crystal; symmetry; case; functional; result
MnPtAs; F-43m; -; PET-OMat-S (machine-learned potential); "shear modulus (VRH average) 27.67 GPa; polycrystalline Young's modulus (Hill) 76.75 GPa; C11 139.5 GPa; C12 100.2 GPa; C44 34.78 GPa; Poisson's ratio (Hill) 0.387"
Mn2CoGaN; P4/mmm; -; DFT-PBE; "cell length a 3.751 angstrom; c 3.813 angstrom; ρ 7.818 g/cm3; average nearest-neighbor distance ⟨dNN⟩ 2.037 angstrom; shortest bond length from Ga to its first coordination sphere 2.652 angstrom; distance from gallium to the furthest atom in its first coordination sphere 2.674 angstrom"
Ta2Sn; P63/mmc; -; DFT-PBE; V/N 19.2 Å³ per atom
HfSn3S6Se2; Cm; -; MACE-MPA-0 (machine-learned potential); V/N 25.0 Å³ per atom
NaLiW2O4; C2/m; -; DFT-PBEsol; "shortest bond length from W to its first coordination sphere 2.092 angstrom; distance from tungsten to the furthest atom in its first coordination sphere 2.152 angstrom"
Na4Cr3Fe3O12; F222; -; DFT-r2SCAN; magnetic moment 1.00 μB/atom
PdPtGe; Amm2; +5.4% [010]/[001] shear strain; DFT-PBEsol; calculated band gap 0.00 eV
HfZr4N5; I4/m; -0.5% uniaxial strain along [001]; DFT (LDA); "average DOS within approximately ±0.2 eV of the Fermi level 0.306 states/eV per atom; energy difference ΔE with respect to the unstrained lattice 0.581 meV/atom; axial stress under uniaxial loading (tensile positive) -3.193 GPa"